DFT results

* zinc-blende GaSb in F-43m, O on Sb's site: r²SCAN+rVV10 (remark: this charge state isn't settled) Bader charge on O for defect charge state q = -1 -1.29 e
* aqueous Si(OH)3-F + H2O reaction (Si–F cleavage assisted by NH3), 3 additional explicit H₂O, etchant at 1 mol L⁻¹, associative reaction path: LC-ωPBE-D3(BJ)/SMD//B3LYP-D4 (remark: this method missed its lab check) Gibbs free energy barrier at 25 °C (largest rise from the reactants or any preceding minimum) 39.7 kJ/mol, lg(k/s⁻¹) per bond from Eyring theory at 25 °C and c(etchant) = 1 mol/L 5.8
* vacancy on the O sublattice at the 180° ferroelectric domain wall on (010) in polar orthorhombic (Pca2₁) HfO2, with the tetragonal pattern reversed and the polar layers in register, which is locally Pbca, at +1% biaxial strain across the polar axis, charge +2, defect at (0.25, 0.25, 0.25) of the non-polar parent's cell, 4-fold O site, one defect per 53 Å² of wall: PBEsol on r²SCAN+rVV10 geometries (remark: not checked against measurements; uncorrected for its images' field, which can attract the wall) defect–domain-wall binding energy (positive = attractive) 0.000 eV, magnitude of ΔE between the domains on either side of the wall 0.000 eV
* corundum (Al2O3), N_i, charge +1, spin 1, about C1 symmetry, nucleus: O with 4 Al at 1.85 to 2.00 Å, 2.34 Å from the atom with the most spin: r²SCAN on HSE06 geometries (remark: a lower, rearranged state exists; the ground state is unsure) ¹⁷O NQCC 1.92 MHz, local spin population from Voronoi analysis 0.049 electrons
* an isolated pair of neutral Y and Hf atoms, lowest electronic state found: scalar-relativistic r²SCAN HOMO level at 0.8 Å separation -4.52 eV, HOMO level at 0.9 Å separation -4.77 eV, HOMO level at 1 Å separation -4.24 eV, HOMO level at 1.1 Å separation -4.00 eV, HOMO level at 1.2 Å separation -4.09 eV, HOMO level at 1.3 Å separation -3.27 eV
* amorphous SiO2 with 4.1 OH/nm², reaction [C2H3O2]* + RuCp2 → C5H5* + [C2H3O2]Ru(C5H5) (RuCp2 = bis(cyclopentadienyl)ruthenium) at a full inhibitor layer of acetic acid (bound by AcOH + OH* → C2H3O2* + H2O; 3.4 per nm²), less one molecule per cell,, A = 1.45 nm² per cell: rev-vdW-DF2//r²SCAN+rVV10 (remark: not checked against measurements; one patch of a glass that a learned potential made; the slab has a lower form) ΔE_r for forming the adsorbed products from the non-interacting reactants 1.32 eV, E(separated products) − E(separated reactants) 2.77 eV
* hexagonal NbSi2 in No. 180, Ni_Nb: r2SCAN point-defect relaxation volume from a 243-site supercell calculation -5.9 Å³, nearest defect atom–Si distance 2.56 Å, Q_Bader(Ni), defect atom -0.06 e
* otherwise H-covered Ge(110), reaction SiCl4(g) → SiCl3* + Cl* (dissociative adsorption) at two bonded surface atoms (bare Ge and bare Ge), 1.36 nm² cell: HSE06-D3(BJ)//r²SCAN+rVV10 (remark: not checked against measurements) adsorption energy of the reactant before it reacts (negative values mean binding) -0.53 eV, reaction energy relative to the separated reactants -1.76 eV
* SiClI3/t-MoSi2(112) (Si-terminated): optB88-vdW//rev-vdW-DF2 (remark: the same calculation in rev-vdW-DF2 missed its lab check; an adsorbate has partly split) binding energy to the surface (negative if bound) -2.08 eV, ΔE_form (ref. HCl(g), SiH4(g), HI(g), H2(g)) -4.91 eV
* amorphous InGaZnO4 with 6.9 OH groups/nm², surface Ga atom (bonded to 4 O, and to N of the adsorbate; 2.3 Å below the adsorbate-free surface's top heavy atom) beside intact adsorbed HNMe2, surface concentration Γ = 0.86 nm⁻²: r²SCAN ΔSCF on r²SCAN+rVV10 geometries (remark: its lab check passed, but had no case like this; one small patch, and a learned potential made the glass; the surface is metastable, as it has a lower form) E_B(Ga 2p3/2) − E_B(substrate Ga 2p3/2) 0.45 eV, initial-state Ga 2p3/2 chemical shift referenced to the substrate signal 0.28 eV, final-state contribution to the Ga 2p3/2 core-level shift relative to the substrate peak 0.17 eV
* layer of C adatoms on the Al-terminated (001) surface of θ-phase CuAl2, in-plane cell area 1.46 nm²: r²SCAN+rVV10//rev-vdW-DF2 (remark: not checked against measurements; the surface itself rearranges; at best metastable in rev-vdW-DF2) adsorbate formation energy averaged over the layer, 12.3 nm⁻², with chemical potentials set by CH4(g) and H2(g) 2.35 eV
* reaction Rh(cod)(Cp)* → Rh(Cp)* + cod* on Rh(211), cod: 1,5-cyclooctadiene: RPBE//rev-vdW-DF2 (remark: DFT didn't follow the whole path; the reactant is unbound in this method, so this means little) forward activation barrier from the adsorbed reactant 0.21 eV
* β-Si3N4, Au_Si, charge state -1: r2SCAN (remark: such values missed their lab check; the ground state's spin is unsure) initial-state N 1s BE shift vs. pristine bulk (one atom at 2.0 Å from the defect center, lower-valued of 2 distinct environments there) -0.80 eV, initial-state N 1s core-level shift (CLS, binding-energy scale) from pristine bulk for one atom in the shell 2.0 Å from the defect center, higher in value of the shell's 2 site classes -0.49 eV, ΔE_B(N 1s) w.r.t. perfect bulk (initial-state approx., 1 atom, 2.1 Å from defect center) -0.78 eV, ΔE_B(N 1s) w.r.t. perfect bulk (initial-state approx., 1 atom, 2.2 Å from defect center) -1.74 eV, ΔE_B(Si 2p) w.r.t. perfect bulk (initial-state approx., 1 atom, 2.7 Å from defect center) -0.59 eV, ΔE_B(N 1s) w.r.t. perfect bulk (initial-state approx., 1 atom, 2.8 Å from defect center) 0.14 eV
* Ti5Si3 in P63/mcm, (10-11) surface, outer planes as cut: Ti2/Si/Ti/TiSi at depths of 0.0/0.6/0.7/1.0 Å: rev-vdW-DF2 (remark: not checked against measurements) E_surf (at mid-range chemical potentials) 2.41 J m-2, E_surf (Si-poor limit) 2.33 J m-2, E_surf (Si-rich limit) 2.50 J m-2
* gas-phase EI fragmentation pathway MoOF4 + e⁻ → MoF4 + O⁺ + 2e⁻: r²SCAN-D4//ωB97X-D3(BJ) (remark: not checked against measurements) 0 K thermochemical limit for the reaction 20.00 eV
* orthorhombic NiSi in No. 62, H atoms randomly occupying interstitial sites, defect-to-lattice-site ratio 3.1:100: PBEsol DOS at E_F 0.27 states/(eV atom)
* an O vacancy near the interface of SiO2 on Si(001) (model 3), 5.6 Å into the amorphous SiO2 from interface 1, at a site bonded to 2 Si: TASK (remark: one site in one model; one charge is only metastable; the same calculation in HSE06 missed its lab check) E_t − E_v (+2/0), Si -1.61 eV
* gaseous Ru(O)H, name: hydridooxoruthenium: PBE0-D3(BJ)//ωB97X-D3(BJ) (remark: not checked against measurements) IE_v 9.20 eV, VEA 1.22 eV
* amorphous In-Zn oxide (In:Zn = 2:1), In atom (bonded to 6 O; 2.92 Å from the defect) at interstitial H (charge -1; as a hydroxyl; nearest metals Zn at 2.3 Å, Zn at 2.5 Å, In at 2.7 Å, In at 2.9 Å and In at 2.9 Å): r2SCAN (remark: such values missed their lab check, which had only other elements; a learned potential made the glass; it may ionize in a larger cell; metals trap two of the electrons, and in HSE06 such forms are almost never as stable as charge +1; includes a lasting rearrangement of the glass) QCC C_Q for In-115 -303 MHz, electric field gradient asymmetry parameter 0.41
* pyridine adsorbed on bare Si(100), with buckled dimers (p(2×2)), molecular adsorption, coverage 0.85 nm⁻²: rev-vdW-DF2//r²SCAN+rVV10 (remark: the same calculation in r2SCAN+rVV10 missed its lab check) ΔE_ads (negative means binding) -1.82 eV
* amorphous Ta2O5 with 4.7 OH per nm², reaction [C2H5O]* + MoCl5 → Cl* + [C2H5O]MoCl4 at a full inhibitor layer of ethanol (bound by EtOH + OH* → C2H5O* + H2O; 4.7 per nm²), 1.27 nm² cell, gas at 10 Pa: transition-state theory on optB88-vdW//r²SCAN+rVV10 (remark: not checked against measurements; a higher saddle may lie on the way; from a constrained structure, not a true saddle; one patch of a glass that a learned potential made; the products lie above the transition state; the slab has a lower form; the top may be a constrained point on the way into the layer; with estimated vibrations) Arrhenius activation energy of the reaction from the adsorbed state at 400 °C 0.22 eV, log10(k/s⁻¹) from the adsorbed state at 400 °C 10.5, log10 of the reaction probability per impingement at T = 400 °C -1.9
* Cl-covered Si(001)-2×1, with one P atom just under the site, reaction H(g) + Cl* → HCl(g) (abstraction by a radical) at a surface Si atom, 2.36 nm² cell: HSE06-D3(BJ)//r²SCAN+rVV10 (remark: not checked against measurements; its electronic state is in doubt) adsorption energy of the reactant before it reacts (negative values mean binding) -0.02 eV, E(separated products) − E(separated reactants) -1.26 eV, energy change from separated reactants to products still adsorbed on the surface -1.41 eV
* cubic Mo (533) surface in No. 229, vicinal to (211), no surface reconstruction: r²SCAN+rVV10 on rescaled PBEsol geometries (remark: not checked against measurements) E_surf 3.57 J m-2 [experiment: Mo (bcc, Im-3m): mean surface energy = 2.2 J/m²]
* amorphous indium gallium zinc oxide with an atomic ratio of In:Ga:Zn = 2:1:1, O atom (bonded to 1 In and 2 Ga at 1.80 to 2.02 Å), defect-free quenched configuration #4: r²SCAN with semicore states (remark: such values missed their lab check; a learned potential made the glass) nuclear quadrupole coupling constant C_Q of ¹⁷O 4.64 MHz
* amorphous indium gallium zinc oxide with an atomic ratio of In:Ga:Zn = 3:1:2, In atom (neighbours O at 2.05, 2.13, 2.19 and 2.26 Å; H at 1.82 Å; nearest metal In at 3.03 Å; 1.82 Å from the defect) at an O vacancy holding one H (charge +1; as H on metal; the missing O was bonded to 3 In and 1 Ga; nearest metals In at 2.0 Å, In at 2.2 Å, In at 2.3 Å, Ga at 2.8 Å and Zn at 3.2 Å): HSE06 ΔSCF on r²SCAN geometries (remark: not checked against measurements; a learned potential made the glass; without the cell's charged background, about 0.2 eV higher per unit of positive charge) In 3d chemical shift in binding energy, referenced to the average of all In sites in the defect-free film 0.48 eV
* reaction Ti(cyclo[CCHCHCHCHCH])* → Ti* + cyclo[CCHCHCHCHCH]* on Si-terminated C54-TiSi2(111): RPBE//rev-vdW-DF2 (remark: only an estimate, as no saddle converged; the top lies below the separated reactants or products) forward activation barrier from the adsorbed reactant 0.49 eV
* La-doped wurtzite AlN (25% of cations replaced), dopants in full columns along [0001], supercell of Al36La12N48, σ_ij = 0 for all components: HSE06 (remark: not checked against measurements) a-axis lattice parameter 3.311 Å, c-axis lattice constant 5.267 Å
* gaseous SnO(OH)2, name: dihydroxooxotin: r²SCAN-D4//ωB97X-D3(BJ) (remark: not checked against measurements) IE_v 9.96 eV, IP_ad 9.59 eV, VEA 1.00 eV, electron affinity (adiabatic) 2.26 eV, vertical detachment energy of the anion 3.16 eV
* gas-phase dissociative ionization e⁻ + AlMe3(py) → AlMe2(py)⁺ + CH3 + 2 e⁻, py: pyridine: PBE0-D3(BJ)//ωB97X-D3(BJ) (remark: not checked against measurements) 0 K thermochemical limit for the reaction 7.96 eV
* amorphous indium gallium zinc oxide with an atomic ratio of In:Ga:Zn = 1:1:2, Zn atom (bonded to 3 O; 3.41 Å from the defect) at interstitial H (charge -1; as H on metal; nearest metals Ga at 1.7 Å, In at 1.9 Å, Zn at 2.7 Å, In at 3.1 Å and Zn at 3.2 Å): r2SCAN (remark: such values missed their lab check; a learned potential made the glass; usually not the lowest form at this charge) ⁶⁷Zn quadrupole coupling C_Q (eQV_zz/h) 41.8 MHz, electric field gradient asymmetry parameter 0.64
* gaseous YCl2(NiPr2): PBE0-D3(BJ) molecular dipole 4.22 D, HOMO energy level -6.31 eV, theoretical HOMO-LUMO energy gap 4.93 eV, zero-point vibrational energy (ZPVE) 511.8 kJ/mol, standard absolute molar entropy, 298 K 517 J/(mol K), harmonic IR peak position of the most intense band 2966 cm^-1
* decomposition of surface-bound CH2CHCC to surface-bound CHCHCC and hydrogen adatom on Ru(10-15): rev-vdW-DF2 (remark: this method missed its lab check) forward activation barrier from the adsorbed reactant 0.62 eV